At the rev-vdW-DF2 level, an ordered monolayer of the amine C4H11N (R-NH2 → RNH2*, R = butyl) on adsorbate-free W(110) surface (4.04 molecules/nm², 2 per cell) (remark: this kind of calculation missed its lab check; such tilts were far too large) shows an average inclination of the tails to the substrate normal of 41 deg. According to r²SCAN-D4//ωB97X-D3(BJ), the gas-phase dissociative ionization e⁻ + MgCl(NHtBu) → MgCl⁺ + NHtBu + 2 e⁻ (remark: not checked against measurements) has a 0 K thermochemical threshold energy of 10.83 eV. At the ωB97M-V//ωB97X-D3(BJ) level, gaseous WBr (name: tungsten monobromide) (remark: a ground state's spin is unsure) shows an E(anion//anion) − E(anion//neutral) of -0.05 eV. According to HSE06, Bi7Cu4S12 in C2/m (r2SCAN structure, axes b < c < a) has a ρλ (constant λ, from direction-averaged σ) of 84.2 ×10⁻¹⁶ Ω m². At the LAK on r²SCAN geometries level, an In atom (neighbours O at 2.11, 2.13, 2.19, 2.24 and 2.32 Å; nearest metal Zn at 3.11 Å; 4.28 Å from the defect) at an O vacancy (charge +1; the missing O was bonded to 1 In, 1 Ga and 1 Zn; nearest metals Ga at 1.7 Å, Zn at 2.1 Å, In at 2.4 Å, Zn at 3.0 Å and Ga at 3.5 Å) in amorphous-phase InGaZnO₄ (remark: not checked against measurements; a learned potential made the glass; the isotropic part lacks core polarization; this form is never the stable one in HSE06) shows a ¹¹⁵In hyperfine tensor average (Axx + Ayy + Azz)/3 of 54.2 MHz, a ¹¹⁵In A-tensor principal value (smallest by absolute value) of 53.1 MHz, an intermediate-magnitude principal value of the ¹¹⁵In hyperfine tensor of 53.5 MHz and a principal hyperfine parameter Aii of ¹¹⁵In (largest in magnitude) of 56.1 MHz. At the scalar-relativistic r²SCAN level, an isolated system of one neutral tellurium atom and one neutral tantalum atom (lowest potential curve found, separated-atom asymptote set to zero) (remark: not checked against measurements) shows a V(r = 0.4 Å) of 8278.4 eV, a V(r = 0.45 Å) of 5707.5 eV, a V(r = 0.5 Å) of 4064.1 eV, a V(r = 0.6 Å) of 2213.2 eV, a V(r = 0.7 Å) of 1264.4 eV and a V(r = 0.8 Å) of 745.2 eV. At the r²SCAN+rVV10 level, a freestanding (1̄11)-oriented monoclinic HfO₂ (P21/c) thin film with a thickness of 5 cation layers (each surface carrying 3 added HCl per 44 Å²) (remark: not checked against measurements; sensitive to the arrangement of H; the k-mesh can miss a band edge) shows an EA (bulk band edge, mean of both faces) of 4.15 eV. At the PBE0-D3(BJ)//ωB97X-D3(BJ) level, the gas-phase ion-pair formation e⁻ + Co(tmeda) → Co⁻ + tmeda⁺ + e⁻ (tmeda: tetramethylethylenediamine) (remark: not checked against measurements; a ground state's spin is unsure) shows a 0 K thermochemical threshold energy of 6.90 eV. At the harmonic transition-state theory on r²SCAN+rVV10//rev-vdW-DF2 level, the reaction SiClI2* → SiClI* + I* on Ru/Si-terminated CsCl-type RuSi(110) (remark: the same calculation in rev-vdW-DF2 missed its lab check on barriers) shows a log10 k_fwd (s⁻¹) at 200 °C of 7.4, a log10 k_fwd (s⁻¹) at 300 °C of 8.3, a log10 k_fwd (s⁻¹) at 400 °C of 8.9 and a lg(k_rev/s⁻¹) at 300 °C, site-normalised, unit coverages of 8.7. According to transition-state theory with Eckart tunneling on ωB97M-V//ωB97X-D3(BJ), the gas-phase ligand substitution of Zn(CH₃)₂ with SiH₃N(CH₃)₂, giving Zn(N(CH₃)₂)(CH₃) and releasing SiH₃CH₃ (remark: not checked against measurements) has a log10 of the high-pressure-limit rate constant (cm³ molecule⁻¹ s⁻¹) at 100 °C of -27.1, a log10 of the high-pressure-limit rate constant (cm³ molecule⁻¹ s⁻¹) at 200 °C of -24.6, a log10 of the high-pressure-limit rate constant (cm³ molecule⁻¹ s⁻¹) at 300 °C of -22.9 and a log10 of the high-pressure-limit rate constant (cm³ molecule⁻¹ s⁻¹) at 400 °C of -21.7. At the r²SCAN+rVV10 level, HCl/Y₂O₃(111) (bixbyite phase, coverage 6.2 nm⁻², clean starting surface) (surface unit cell of 1.94 nm²) (remark: a rebuilt layer, which a real surface needn't reach) shows a mean net atomic charge (Bader) before modification, surface O that gains 1 added H neighbours of -1.45 e, a post-modification mean Bader charge of surface O bound to 1 added H of -1.37 e, a pre-modification average O–Y back-bond distance (bonds that remain unbroken) at surface O sites that bind 1 added H of 2.199 Å and a final mean length of surviving O–Y back bonds at surface O coordinated by 1 added H of 2.364 Å. According to r²SCAN, interstitial boron (Bᵢ) in 3C-Ag (minimum-energy geometry along the jump path) (remark: the same calculation in PBEsol missed its lab check) has a defect relaxation volume of 11.4 Å3. At the rev-vdW-DF2 level, SiI3CH3 adsorbed on Si-terminated Mo3Si(110) shows a shortest adsorbate-surface Si-Si bond length of 2.44 Å, a shortest interfacial I–Mo bond, adsorbate I to surface Mo of 2.90 Å, a carbon–hydrogen bond length in the adsorbate of 1.10 Å, a carbon–silicon bond length in the adsorbate of 1.90 Å and a longest Si–I bond in the adsorbed species of 2.79 Å. According to r²SCAN ΔSCF on r²SCAN+rVV10 geometries, an N atom (in C2H6N; bonded to 2 C, and to Zr of the surface) of reacted Zr(NMe2)4 (split into C6H18N3Zr (on O and Zr) and C2H6N (on Zr)) on bare monoclinic ZrO2(-111) (coverage 0.75 per nm²) (remark: its lab check passed, but had no case like this; other products may be lower) has a N 1s core-electron binding energy (CEBE) from the adsorbate-free substrate's vacuum level on a scale anchored to one measured line of 402.18 eV. At the transition-state theory on r²SCAN+rVV10 (no better than guessing on published processes) level, the initial uptake of MoOF4 after the inhibitor aniline (100 Pa; a full layer wherever it stays) on bare Mo(110) versus amorphous SiO2 with 4.1 OH per nm² (precursor at 10 Pa) (remark: this method missed its lab check on sticking probabilities; first steps on ideal surfaces, not a film's selectivity; one patch of a glass that a learned potential made; the slab has a lower form; this approach missed its lab check on selectivity) shows a log10 uptake rate on Mo(110) minus log10 uptake rate on SiO₂ at 250 °C of 0.0. At the r²SCAN+rVV10//rev-vdW-DF2 level, the surface reaction cyclo[CH₂CH₂CH₂CH₂CH₂]* → cyclo[CH₂CH₂CH₂CH₂CH]* + H* over the Si-terminated (101̄2) plane of NbSi₂ (remark: not checked against measurements) shows a ΔE_rxn (species adsorbed separately) of -0.56 eV. At the HSE06 on r²SCAN+rVV10 geometries level, polar o-HfO₂ with 12.5% of the cations replaced by In and 3.12% of the O sites left vacant as compensation (0 GPa, one Hf₂₈In₄O₆₂ quasirandom supercell, lowest of the unconstrained ferroelectric switching paths found, 32 formula units) (remark: the saddle is unconfirmed) shows a calculated band gap Eg (at the transition state) of 5.47 eV. According to r²SCAN, nitrogen substituting for oxygen in amorphous Ga₂O₃ (O position with first-shell Ga at 1.90, 1.90, 1.98 Å in the undefected host, EF at the CB minimum, (1/2)N₂ and (1/2)O₂ as energy references) (remark: a learned potential made the glass; not checked against measurements, and a related check on crystals missed; one site in one model) has an E_form, charge state +1 of 6.69 eV and an E_form, charge state -1 of 3.11 eV. According to rev-vdW-DF2, CH₂CH* → CH₂C* + H* on Mo(111) (remark: this method missed its lab check) has an intrinsic activation energy of the surface step, from the adsorbed reactant of 0.30 eV. According to r²SCAN, O vacancy in the vicinity of the a-InGaZn₄O₇/a-Al₂O₃ interface (a-Al₂O₃ side, 5.2 Å from interface 1, site with 3 Al nearest neighbors) (remark: one site in one model; one charge is only metastable; a nearby site is lower; a lower state of another sort isn't counted; includes a wider rearrangement of the stack; not converged with the cell's size; a lower structure may be missing; the same calculation in HSE06 missed its lab check) has an Et − Ev (+2/0), a-InGaZn₄O₇ of 3.00 eV. At the HSE06-D3(BJ)//r²SCAN+rVV10 level, the reaction GeH4(g) + H* → GeH3* + H2(g) (exchange with a surface group; the molecule's Ge atom gives one of its own H atoms to the leaving group, and takes the surface's) at a surface Si atom that is rebonded to a step on H-terminated Si(001)-(2×1) stepped surface whose SB step edges are rebonded (surface cell area 4.73 nm²) (remark: not checked against measurements) shows an activation barrier from the adsorbed state of 2.08 eV, a relative energy of the transition state (zero = separated reactants) of 1.79 eV, a reverse activation barrier measured from the adsorbed final state of 2.19 eV and a max(Ej − Ei) over all states i and later states j of the reaction path, including the desorbed state of 2.08 eV. At the transition-state theory on r²SCAN+rVV10 level, the reaction O-[C3H9Si]* + Hf(NEtMe)4 → O-Hf(NEtMe)3* + [C3H9Si]NEtMe (Hf(NEtMe)4 = tetrakis(ethylmethylamido)hafnium) at a full inhibitor layer of (dimethylamino)trimethylsilane (bound by SiMe3(NMe2) + H* → SiC3H9* + C2H7N; 2.8 per nm²), less one molecule per cell, on a-SiO₂ (4.1 OH/nm²) (A = 1.45 nm², P = 10 Pa) (remark: not checked against measurements; one patch of a glass that a learned potential made; other bonds change too; the slab has a lower form; with estimated vibrations) shows a log10 of the site-normalized net reaction rate in s⁻¹ at 150 °C, with competing channels neglected of -25.9, a log10 of the site-normalized net reaction rate in s⁻¹ at 250 °C, with competing channels neglected of -22.5 and a log10 of the site-normalized net reaction rate in s⁻¹ at 350 °C, with competing channels neglected of -20.2. At the r²SCAN+rVV10 level, cluster of 2 Co atoms on Pt(111) (most stable flat-lying geometry) (remark: includes a change of the slab's own moment) shows a shortest Co-Co bond length in the cluster of 2.49 Å, a shortest adsorbate–Pt(surface) distance of 2.43 Å, a cluster net charge from Bader analysis of 0.99 e, a net spin magnetization of the cluster by Hirshfeld partitioning of 4.6 μB and an adhesion energy relative to the free cluster frozen in its supported geometry (positive = bound) of 6.53 eV. According to ωB97M-V//ωB97X-D3(BJ), gaseous Sn(nBu)Cl3 (name: butyltrichlorotin) (remark: not checked against measurements) has an ionisation energy (vertical) of 10.60 eV, an AIE of 9.75 eV, a vertical electron affinity (VEA) of 0.16 eV, an EA_adiab of 1.72 eV and a vertical detachment energy of the anion of 3.23 eV. According to optB88-vdW//rev-vdW-DF2, HfN(100) slab with Hf/N termination carrying adsorbed Hf(HN(CH₃)₂)(NH₂) (remark: the same calculation in rev-vdW-DF2 missed its lab check; the program warned about an electronic state) has a formation energy taking Hf(s), CH₄(g), NH₃(g) and H₂(g) as the reference states of 0.47 eV. According to r²SCAN, the 102 O atoms in amorphous InGaZnO_x (In/Ga/Zn molar ratio 1/4/1) (sample 2, generated by quenching, no defect introduced) (remark: such values missed their lab check; a learned potential made the glass) has a mean absolute ¹⁷O NQCC (C_Q) over all O nuclei of 4.46 MHz, a site-averaged magnitude of the ¹⁷O NMR quadrupolar coupling C_Q (74 sites with 3 metal atoms in the first coordination shell) of 5.01 MHz and a site-averaged magnitude of the ¹⁷O NMR quadrupolar coupling C_Q (27 sites with 4 metal atoms in the first coordination shell) of 2.95 MHz. According to optB86b-vdW, a stack of α-In2Se3-type Ga2Se3 (fourfold side down), α-In2Se3-type Ga2Se3 (fourfold side up) and α-In2Se3-type Ga2Se3 (fourfold side down) (bottom to top) in AbBcA BcAaB AbBcA stacking (anion positions in capital letters, lowest atomic plane first) (remark: not checked against measurements) has a mean on-site electrostatic potential of layer 2 with respect to that of layer 1 (layers labeled from the bottom) of 2.9 mV and a mean on-site electrostatic potential of layer 3 with respect to that of layer 2 (layers labeled from the bottom) of -12.9 mV. According to HSE06, polar o-ZrO₂ with 6.25% of the cations replaced by Zn and 3.12% of the O sites left vacant as compensation (no applied stress, one SQS realization with cell contents Zr₃₀Zn₂O₆₂) has a direction-averaged clamped-strain static permittivity of 26.1, an εaa(0) at fixed strain, a being the long axis of 20.7, a static dielectric constant along b at fixed strain of 26.3 and a κ along the polar axis c (static, fixed strain) of 31.2. According to RPBE//r²SCAN+rVV10, an inhibitor layer of butylamine (bound by BuNH2 → C4H10N* + ½ H2) on bare (100) face of TiN (1.78 nm² surface unit cell) (remark: r2SCAN+rVV10 missed its lab check on layers' densities and losses; its electronic state is in doubt) has a mean reaction energy of the molecules added between 4.5 and 5 per nm² of 0.26 eV, a mean reaction energy of the molecules added between 5 and 5.6 per nm² of 1.03 eV and a mean reaction energy of the molecules added between 5.6 and 6.2 per nm² of 2.46 eV. According to RPBE//rev-vdW-DF2, CH₂CHCHCH₂* → CH₂CHCHCH* + H* on Ru(101̄5) (remark: not checked against measurements) has a ΔE_rxn (species adsorbed separately) of 0.67 eV. At the transition-state theory on rev-vdW-DF2//r²SCAN+rVV10 level, bis(ethylcyclopentadienyl)ruthenium adsorbed on a full inhibitor layer of acetic acid (bound by AcOH → C2H3O2* + ½ H2; 6.7 per nm²) on bare Cu(111) (1.48 nm² cell, gas at 10 Pa) (remark: not checked against measurements; with estimated vibrations) shows a log10 of the equilibrium fractional coverage of the molecular (non-dissociated) precursor state at 250 °C, ignoring its reactions of -11.4. At the ωB97M-V//ωB97X-D3(BJ) level, the gas-phase dissociative electron attachment e⁻ + C3H8 → iPr + H⁻ (parent molecule: propane) (remark: not checked against measurements) shows a 0 K thermochemical threshold energy of 3.37 eV.